Calculated properties

PBE0-D3(BJ)/SMD//B3LYP-D4 gives the aqueous cleavage of the Si-O bond of Si(CH3)2(OH)-OSi(OH)3 (a cluster model of a low-k organosilicate) by water (helped by H3PO4) (3 further explicit waters, etchant at 1 mol/L, an alternative to the lowest path found, direct path with no adduct) (remark: this method missed its lab check) a Gibbs energy barrier at 25 °C (largest rise from the reactants or any minimum reached first) of 105.2 kJ/mol.
ωB97M-V/C-PCM//B3LYP-D4 gives the aqueous cleavage of the Si-Si bond of Si(OH)3-SiH3 (a cluster model of silicon) by water (6 further explicit waters, in pure water, associative path) (remark: this method missed its lab check) a Gibbs energy barrier at 25 °C (largest rise from the reactants or any minimum reached first) of 95.0 kJ/mol and a log10 of the Eyring rate per bond in s⁻¹ (25 °C, in pure water) of -3.8.
ωB97M-V/C-PCM//B3LYP-D4 predicts that the wet-etch step in which aqueous HF cleaves the Ge-H bond of SiGe (modeled as the cluster GeH(SiH₃)F-H) (3 additional explicit water molecules, 1 M etchant, associative mechanism) (remark: this method missed its lab check; ωB97M-V's barriers for Ge and SiGe are far above those from measured etch rates) has a Gibbs energy barrier at 25 °C (largest rise from the reactants or any minimum reached first) of 131.6 kJ/mol and a log10 of the Eyring rate per bond in s⁻¹ (25 °C, 1 mol/L of etchant) of -10.3.
ωB97M-V/SMD//B3LYP-D4 gives the aqueous oxidation of the Si-Si bond of Si(GeH3)(SiH3)(OH)-SiH3 (a cluster model of SiGe) by peracetic acid (pathway other than the lowest located, oxidation via two or more elementary steps, 3 additional waters treated explicitly, 1 molar etchant) (remark: this method missed its lab check) a Gibbs energy barrier at 25 °C (largest rise from the reactants or any minimum reached first) of 94.0 kJ/mol.
PBE0-D3(BJ)/SMD//B3LYP-D4 predicts that Ge–Sn oxidation by HO₂⁻(aq) in GeSn modeled as the GeH₂(OH)-SnH₃ cluster (pathway other than the lowest located, oxidation via two or more elementary steps, 3 additional waters treated explicitly, 1 molar etchant) (remark: this method missed its lab check; rough, as a constrained structure stands in for a saddle) has a Gibbs energy barrier at 25 °C (largest rise from the reactants or any minimum reached first) of 59.7 kJ/mol.
PBE0-D3(BJ)/SMD//B3LYP-D4 predicts that the aqueous cleavage of the Si-N bond of Si(NHSiH3)2F-NHSiH3 (a cluster model of silicon nitride) by NH3 (3 further explicit waters, etchant at 1 mol/L, associative path) (remark: this method missed its lab check; ωB97M-V's Si-N barriers are far below those from measured etch rates) has a Gibbs energy barrier at 25 °C (largest rise from the reactants or any minimum reached first) of 83.9 kJ/mol and a log10 of the Eyring rate per bond in s⁻¹ (25 °C, 1 mol/L of etchant) of -1.9.
LC-ωPBE-D3(BJ)/SMD//B3LYP-D4 gives the splitting of SiH₂(GeH₃)-GeH₃ (model cluster for SiGe) at its Si–Ge bond by the OH⁻ anion together with the N(CH₃)₄⁺ cation in aqueous medium (3 extra explicit H2O, [preassociated etchant] = 1 M, associative mechanism) (remark: this method missed its lab check; a structure keeps a stray imaginary mode; the vibrations don't confirm a saddle; ωB97M-V's barriers for Ge and SiGe are far above those from measured etch rates) a Gibbs energy barrier at 25 °C (largest rise from the reactants or any minimum reached first) of 51.8 kJ/mol and a log10 of the Eyring rate per bond in s⁻¹ (25 °C, 1 mol/L of preassociated etchant) of 3.7.
ωB97M-V/SMD//B3LYP-D4 gives the aqueous cleavage of the Si-O bond of Si(CH3)-O at a corner of the cage Si4O6, whose other corners bear H (a cluster model of a low-k organosilicate) by HF with H3O⁺ (3 additional explicit water molecules, 1 M preassociated etchant, direct pathway without an adduct, not the lowest pathway found) (remark: this method missed its lab check) a Gibbs energy barrier at 25 °C (largest rise from the reactants or any minimum reached first) of 78.2 kJ/mol.
PBE0-D3(BJ)/SMD//B3LYP-D4 predicts that the aqueous cleavage of the Si-Cl bond of Si(OSiH3)2(OH)-Cl (a cluster model of SiO2 with leftover Cl) by acid hydrolysis with H3O⁺ (3 additional explicit water molecules, 1 M etchant, associative mechanism) (remark: this method missed its lab check; probably too high, as the hydronium must stay beside the bond) has a Gibbs energy barrier at 25 °C (largest rise from the reactants or any minimum reached first) of 69.5 kJ/mol and a log10 of the Eyring rate per bond in s⁻¹ (25 °C, 1 mol/L of etchant) of 0.6.
PBE0-D3(BJ)/SMD//B3LYP-D4 predicts that Ge-Sn bond breaking by F⁻(aq) in GeSn modeled as a Ge(OH)₃-SnH₃ cluster (1 M etchant, 3 more waters treated explicitly, associative channel, distinct from the lowest-lying path found) (remark: this method missed its lab check) has a Gibbs energy barrier at 25 °C (largest rise from the reactants or any minimum reached first) of 121.8 kJ/mol.
LC-ωPBE-D3(BJ)/SMD//B3LYP-D4 predicts that the cleavage of the Si–Si bond in the Si cluster model SiHF₂-SiH₃ by aqueous HF₂⁻ (3 additional explicit water molecules, 1 M etchant, associative mechanism) (remark: this method missed its lab check) has a Gibbs energy barrier at 25 °C (largest rise from the reactants or any minimum reached first) of 81.6 kJ/mol and a log10 of the Eyring rate per bond in s⁻¹ (25 °C, 1 mol/L of etchant) of -1.5.
ωB97M-V/SMD//B3LYP-D4 gives the aqueous cleavage of the Si-N bond of Si(OH)3-NHSi(CH3)3 (a cluster model of SiCN) by acid hydrolysis with H3O⁺ (3 further explicit waters, etchant at 1 mol/L, associative path) (remark: this method missed its lab check; ωB97M-V's Si-N barriers are far below those from measured etch rates) a Gibbs energy barrier at 25 °C (largest rise from the reactants or any minimum reached first) of 40.4 kJ/mol, a log10 of the Eyring rate per bond in s⁻¹ (25 °C, 1 mol/L of etchant) of 5.7 and a log10 of the second-order Eyring rate constant per bond in L mol⁻¹ s⁻¹ (25 °C, dilute limit) of 5.7.
PBE0-D3(BJ)/SMD//B3LYP-D4 gives the aqueous-phase hydrolysis of the Si-O linkage by water in the Si(OH)₃-OSiF₃ cluster representing SiO₂ (associative route in pure H₂O, 3 explicit waters in addition to the reactants) (remark: this method missed its lab check) a Gibbs energy barrier at 25 °C (largest rise from the reactants or any minimum reached first) of 73.1 kJ/mol and a log10 of the Eyring rate per bond in s⁻¹ (25 °C, in pure water) of 0.0.
ωB97M-V/SMD//B3LYP-D4 predicts that H₃PO₄-assisted hydrolysis of the Si–O bond in the SiO₂ cluster model SiF₃-OSiH₃ in aqueous solution (3 additional explicit water molecules, 1 M etchant, associative mechanism) (remark: this method missed its lab check) has a Gibbs energy barrier at 25 °C (largest rise from the reactants or any minimum reached first) of 46.7 kJ/mol, a log10 of the Eyring rate per bond in s⁻¹ (25 °C, 1 mol/L of etchant) of 4.6 and a log10 of the second-order Eyring rate constant per bond in L mol⁻¹ s⁻¹ (25 °C, dilute limit) of 4.6.
PBE0-D3(BJ)/SMD//B3LYP-D4 predicts that the etch reaction of Si(SiH₃)₂(OH)-SiH₃ with NH₄⁺/F⁻ (silicon cluster model, Si-Si bond breaking, aqueous) (3 extra explicit H2O, [preassociated etchant] = 1 M, associative mechanism) (remark: this method missed its lab check) has a Gibbs energy barrier at 25 °C (largest rise from the reactants or any minimum reached first) of 69.9 kJ/mol and a log10 of the Eyring rate per bond in s⁻¹ (25 °C, 1 mol/L of preassociated etchant) of 0.5.
ωB97M-V/C-PCM//B3LYP-D4 gives the aqueous cleavage of the Si-O bond of SiF3-OPO(OH)2 (a cluster model of phosphosilicate glass) by water (helped by H3PO4) (3 additional explicit water molecules, 1 M etchant, associative mechanism) (remark: this method missed its lab check) a Gibbs energy barrier at 25 °C (largest rise from the reactants or any minimum reached first) of 28.0 kJ/mol and a log10 of the Eyring rate per bond in s⁻¹ (25 °C, 1 mol/L of etchant) of 7.9.